Calculated properties

crystal  symmetry  system  theory  remark  result
isolated system of one neutral chromium atom and one neutral nickel atom  -  lowest state found, referenced to the free atoms  scalar-relativistic Hartree-Fock  not checked against measurements  energy relative to the separated atoms at R = 0.25 Å 7348.2 eV; energy relative to the separated atoms at R = 0.3 Å 4728.3 eV; energy relative to the separated atoms at R = 0.35 Å 3215.0 eV; energy relative to the separated atoms at R = 0.4 Å 2284.8 eV; energy relative to the separated atoms at R = 0.45 Å 1607.9 eV; energy relative to the separated atoms at R = 0.5 Å 1120.3 eV
N,N'-diisopropylacetamidine adsorbed on bare Cu(111)  -  non-dissociative adsorption, θ = 0.67 nm⁻²  r2SCAN+rVV10  -  substrate deformation energy E_def,sub 0.14 eV; distortion energy of the adsorbate, E_dist,ads 1.13 eV; interaction energy of the deformed adsorbate and surface -2.41 eV; non-local dispersion part of the adsorption energy -0.81 eV
the reaction SiH2F2* → SiH2F* + F* on Si-terminated MnP-type RhSi(011) (axes b < a < c)  -  -  RPBE//rev-vdW-DF2  not checked against measurements  reaction energy with each species adsorbed separately -0.90 eV
CH3N(CH2)CH3(ads) → N(CH3)2(ads) + CH2(ads) on γ-TiAl(110) with Al termination  -  -  harmonic transition-state theory on rev-vdW-DF2  this method missed its lab check on barriers  log10(kf/s⁻¹) at 200 °C 6.1; log10(kf/s⁻¹) at 300 °C 7.5; log10(kf/s⁻¹) at 400 °C 8.4; log10 of the reverse reaction rate per site in s⁻¹ at unit coverages and 300 °C -0.5
WI4 adsorbed on the W(110) surface  -  -  optB88-vdW//rev-vdW-DF2  the same calculation in rev-vdW-DF2 missed its lab check; some starts fell apart, so it may be short-lived  adsorption energy (negative values indicate binding) -6.91 eV; E_f [reference phases: W(s), HI(g), H2(g)] -7.41 eV
surface reaction C5H5* + O* → cyclo[CCHCHCHCH]* + OH* over Ir(111)  -  -  harmonic transition-state theory on RPBE//rev-vdW-DF2  -  log10 of the forward rate constant in site⁻¹ s⁻¹ at 200 °C and unit coverages -3.5; log10 of the forward rate constant in site⁻¹ s⁻¹ at 300 °C and unit coverages -0.5; log10 of the forward rate constant in site⁻¹ s⁻¹ at 400 °C and unit coverages 1.5; log10 of the reverse reaction rate per site in s⁻¹ at unit coverages and 300 °C 6.6
Bi-substituted Si3Ge (P-4m2, 4.17% of the Si sublattice, dopant concentration 1.5×10²¹ cm⁻³)  -  ordered alloy, periodic array of neutral dopants, site beside 2 Si and 2 Ge, at the undoped r2SCAN lattice, site symmetry mm2, no spin-orbit coupling  HSE06 on r2SCAN geometries  this method missed its lab check; another form is close in energy, and other methods may prefer it  electron effective mass from the plasma frequency (undoped host, rigid bands, same n) 0.446 m0; unscreened plasma frequency ħω_p (rigid-band model of the undoped host, same electron density) 2.16 eV
the reaction CH3OH* → CH2OH* + H* on Pt(111)  -  -  harmonic transition-state theory on rev-vdW-DF2  this method missed its lab check on barriers  log10(kf/s⁻¹) at 200 °C 7.4; log10(kf/s⁻¹) at 300 °C 8.4; log10(kf/s⁻¹) at 400 °C 9.0; log10 of the reverse reaction rate per site in s⁻¹ at unit coverages and 300 °C 5.2; log10 of the reactive uptake coefficient per gas-surface collision at T = 300 °C -3.0
AlRh  No. 221  freestanding 3.13-nm-thick (100)-oriented thin film, 21-atomic-layer slab, Al termination on both surfaces, 300 K, current ∥ [011]  RPBE on rescaled r2SCAN geometries  not checked against measurements  ballistic conductance per unit width at E − EF = -0.2 eV 16.2 G₀/nm; ballistic conductance per unit width at E − EF = -0.1 eV 17.8 G₀/nm; ballistic conductance per unit width at E − EF = +0.1 eV 22.3 G₀/nm; ballistic conductance per unit width at E − EF = +0.2 eV 26.2 G₀/nm
triply charged cation [Sc(NH2OH)(H2O)6]³⁺ in water  -  capped octahedral, singlet, ligand bound by 1 O on N, protonated at amine N; ligand, in any protonation state: hydroxylamine  ωB97M-V/SMD//B3LYP-D4 with no outer waters  -  Wiberg bond order from Sc to the ligand's O on N 0.60; minimum scandium–water Wiberg bond index 0.30; largest Sc–water Wiberg bond order 0.36
gas-phase ligand exchange Cu(iPr-amd) + AlH3 → CuH + AlH2(iPr-amd)  -  iPr-amd: N,N'-diisopropylacetamidinate  ωB97M-V//ωB97X-D3(BJ)  not checked against measurements  ΔrH(298 K) -150.1 kJ/mol; molar Gibbs energy change on reaction at 100 °C and a pressure of 1 bar -145.9 kJ/mol; molar Gibbs energy change on reaction at 200 °C and a pressure of 1 bar -144.9 kJ/mol; molar Gibbs energy change on reaction at 300 °C and a pressure of 1 bar -143.9 kJ/mol; molar Gibbs energy change on reaction at 400 °C and a pressure of 1 bar -143.0 kJ/mol
transfer of CH2CHCHCH2 from adsorbed Ru(CH2CHCHCH2) to the Ru(10-15) surface, leaving a Ru adatom  -  -  rev-vdW-DF2  this method puts whole depositions too far uphill  reaction energy with each species adsorbed separately -0.14 eV
gaseous SiH2I2  -  name: diiodosilane  CCSD(T)//ωB97X-D3(BJ)  -  vertical ionisation energy (VIE) 9.57 eV
YPtIn  P-62m  r2SCAN structure  LAK  -  specific Sharvin conductance, (0001) plane 0.626 ×10¹⁵ S/m²; specific Sharvin conductance, (10-10) plane 0.376 ×10¹⁵ S/m²; specific Sharvin conductance, (11-20) plane 0.381 ×10¹⁵ S/m²; specific Sharvin conductance, (10-11) plane 0.612 ×10¹⁵ S/m²
amorphous Cu65Al35  -  melt-quenched  DFT-PBEsol  one sample is partly crystalline; a learned potential made the glass  shortest Al–Al nearest-neighbor distance 2.54 Å; min. Al-to-Cu NN distance 2.28 Å; shortest Cu–Cu nearest-neighbor distance 2.31 Å
amorphous HfO2 with 6.7 OH per nm²  -  reaction [C6H13S]* + HfCp(NMe2)3 → NMe2* + [C6H13S]Hf(C5H5)(NMe2)2 (HfCp(NMe2)3 = (cyclopentadienyl)tris(dimethylamido)hafnium) at a full inhibitor layer of hexanethiol (bound by HexSH + OH* → C6H13S* + H2O; 4.2 per nm²), less one molecule per cell,, 1.19 nm² cell  r2SCAN+rVV10  not checked against measurements; one patch of a glass that a learned potential made  energy of the adsorbed products relative to the separated reactants -0.85 eV; ΔEr for non-interacting reactants going to non-interacting products 0.04 eV
gas-phase DI channel e⁻ + CrO2Br → 2e⁻ + CrOBr⁺ + O  -  -  B2GP-PLYP-D3(BJ)//ωB97X-D3(BJ)  not checked against measurements; spin-contaminated; a ground state's spin is unsure  thermochemical reaction threshold ΔE(0 K) 14.66 eV
amorphous In-Ga-Zn oxide (In:Ga:Zn = 5:1:6)  -  Zn atom (bonded to 4 O at 1.91 to 2.06 Å), defect-free, quenched sample 3  HSE06 on r2SCAN geometries  such values missed their lab check; a learned potential made the glass  ⁶⁷Zn quadrupole coupling constant (C_Q) 33.3 MHz
SiO2 on (001)-oriented Si  -  Si dangling bond (backed by three Si, a model of the Pb1 centre) with As in place of the Si near the interface, 0.7 Å from interface 2 on the Si side  DFT-r2SCAN  one site in one model; shallow levels aren't counted  stable defect charge state q from VBM to CBM of Si 0.00 e
zinc-blende CSi  -  Y substitutional on C, RTA at 300 K, 1×10²⁰ cm⁻³ defects in the +3 charge state, Y displaced from the lattice site on relaxation, without phonon–carrier scattering  PBEsol (partly with r2SCAN force constants) + T-matrix and Boltzmann transport  the same calculation in r2SCAN missed its lab check on dopants that give free carriers; the defect's scattering is probably a little low; may not be converged in the phonon mesh; from a small supercell, whose images affect the defect strongly  phonon frequency f_50 at 50% of the accumulated κph 1.8 THz; phonon mean free path (MFP) at which cumulative κ reaches 50% of the total 2200 nm
CH3CH(CH)NCH adsorbed on the Al/Co termination of CoAl(110)  -  -  RPBE//rev-vdW-DF2  the same calculation in rev-vdW-DF2 missed its lab check  formation energy relative to CH4(g), NH3(g) and H2(g) 5.56 eV
peroxide defect formed by hole self-trapping (charge state +2) in amorphous In-Ga-Zn-O (In:Ga:Zn = 4:1:1)  -  within a few Å of an O site at the valence band maximum, originally coordinated to three In atoms at 2.05, 2.11 and 2.15 Å, Fermi level at the CBM, referenced to the defect-free film  DFT-r2SCAN  a learned potential made the glass; not checked against measurements, and a related check on crystals missed; one site in one model  E^f (q = +2) 2.37 eV
ZrO2 (polar orthorhombic, Pca2_1) co-doped with La on 6.25% and Ge on 3.12% of cation sites, with charge-compensating vacancies on 1.56% of the O sublattice  -  stress-free, one Zr29La2GeO63 SQS, monodomain, 1 = long axis, 3 = polarization direction with fluorite as the nonpolar reference  DFT-PBEsol  not checked against measurements  elastic modulus C11 319 GPa; elastic modulus C22 358 GPa; elastic modulus C33 359 GPa; elastic modulus C23 128 GPa; elastic modulus C13 114 GPa; elastic modulus C12 130 GPa
SiCl2I(ads) → SiCl2(ads) + I(ads) on Si-terminated PtSi(011) (axes b < a < c)  -  -  harmonic transition-state theory on r2SCAN+rVV10//rev-vdW-DF2  the same calculation in rev-vdW-DF2 missed its lab check on barriers  log10(kf/s⁻¹) at 200 °C 10.6; log10(kf/s⁻¹) at 300 °C 11.0; log10(kf/s⁻¹) at 400 °C 11.2; log10 of the reverse reaction rate per site in s⁻¹ at unit coverages and 300 °C 7.2